1. B2PN (space group P-4m2), V_P^{0} center, supercell of 32 atoms: r2SCAN+rVV10 calculated widest gap near the Fermi level 0.916 eV, calculated gap between filled and empty levels 0.000 eV
2. CdMnBrCl3, sheet: WC largest spin moment on one atom 4.373 μB
3. strontium hydride bromide (space group P4/nmm), Br_i^{0} center, supercell of 24 atoms: TASK (remark: doubtful: a label or description may not fit the structure that was computed) net spin moment of the cell 1 μB, largest spin moment on one atom 0.063 μB
4. (11-20)-oriented ordered Ge0.75Sn0.25 surface (space group P3m1), d_slab = 8.3 Å, hydrogen termination: DFT (r2SCAN) surface energy relative to the bulk and H2 molecules 0.314 J/m²